formula; symmetry; case; experimental value; theory; result
Hg2Cd3Se5; I-4m2; -; -; r²SCAN+rVV10; calculated min. direct gap 0.26 eV
CoSnO4; Pbcn; -; -; r²SCAN+U; calculated min. direct gap 1.38 eV
In₄Hf₃O₁₂; R3; -; -; hybrid DFT (HSE06); calculated min. direct gap 4.31 eV
Mg3Be7H20; Pc; -; -; r²SCANh; "calculated min. direct gap 5.82 eV; crystal density 1.01 g/cc; energy relative to competing phases 5 meV per atom"
Ca₃O₂Br₂; C2/m; -; -; hybrid DFT (HSE06); calculated min. direct gap 4.77 eV
Hg₂S₂O₇; P2; -; -; hybrid DFT (HSE06); "calculated min. direct gap 4.37 eV; calculated electronic band gap Eg with SOC included 4.32 eV"
Ca₂FeGaO₅; Ima2; -; -; hybrid DFT (HSE06); calculated min. direct gap 3.31 eV
NaLiS; P4/nmm; -; -; hybrid DFT (HSE06); calculated min. direct gap 4.28 eV
MnHfO₃; R3̄; -; -; r²SCANh; "calculated min. direct gap 4.60 eV; crystal density 7.73 g/cc; energy relative to competing phases 40 meV per atom"
Tl₂CaO₂; P3̄m1; ISPIN = 1; -; DFT (r2SCAN); calculated min. direct gap 2.23 eV
NiTiGeO₅; P1̄; -; -; r²SCAN+U; calculated min. direct gap 2.68 eV
Y₄MnN₅; C2/m; -; -; r²SCAN+U; calculated min. direct gap 0.75 eV
Sc₂MoO₅; Pnnm; -; -; DFT (r2SCAN); calculated min. direct gap 0.67 eV
Cu₃Co₉O₁₆; P4̄m2; -; -; r²SCAN+U; calculated min. direct gap 1.11 eV
Cu₂ZnMn(AsO₄)₂; C2/m; -; -; r²SCAN+U; calculated min. direct gap 0.97 eV
Sr2YbRuO6; P21/c; -; -; hybrid DFT (HSE06); calculated min. direct gap 2.47 eV
Y₂TaTe₅; P1̄; -; -; r²SCAN+rVV10; calculated min. direct gap 0.20 eV
ScGe₃N₅; P2₁/m; -; -; DFT (r2SCAN); calculated min. direct gap 2.79 eV
Hg₃P₂I₂; R3̄m; -; -; hybrid DFT (HSE06); "calculated min. direct gap 1.99 eV; calculated electronic band gap Eg with SOC included 1.80 eV"
wurtzite InN; P63mc; no spin; InN (wurtzite, P63mc): band gap = 0.7 eV (298 K, approximate); DFT (r2SCAN); calculated min. direct gap 0.07 eV
Ca₃AlAs₃; Cmce; -; -; DFT (r2SCAN); calculated min. direct gap 1.33 eV
YCoTiI7; P-1; -; -; r²SCAN+U+rVV10; calculated min. direct gap 1.03 eV
NaTcO(AsO₄); C2/c; -; -; hybrid DFT (HSE06); "calculated min. direct gap 2.66 eV; crystal density 4.65 g/cc; energy relative to competing phases -22 meV per atom"
IrO(AsO4); P212121; -; -; r²SCAN+rVV10; calculated min. direct gap 0.26 eV
FeAlTeO6; P-421m; -; -; hybrid DFT (HSE06); calculated min. direct gap 3.45 eV
O3-type NaCrS₂; -; -; -; hybrid DFT (HSE06); calculated min. direct gap 2.83 eV
GaTi2TaO8; P21/m; -; -; r²SCANh; "calculated min. direct gap 3.33 eV; crystal density 6.21 g/cc"
SnO₂(N₂O₄); P2₁/c; -; -; r²SCAN+rVV10; calculated min. direct gap 3.05 eV
hexagonal FeInO₃; P6₃/mmc; -; -; hybrid DFT (HSE06); calculated min. direct gap 3.10 eV
AlOF; Pnma; -; -; hybrid DFT (HSE06); "calculated min. direct gap 7.30 eV; crystal density 3.40 g/cc; energy relative to competing phases 76 meV per atom"
LuRhO₃ perovskite; -; ISPIN = 1; LuRhO3 (perovskite, Pnma): band gap = 2.2 eV (approximate value); DFT (r2SCAN); calculated min. direct gap 1.37 eV
Be₃SiS₅; P6₃mc; -; -; hybrid DFT (HSE06); calculated min. direct gap 3.05 eV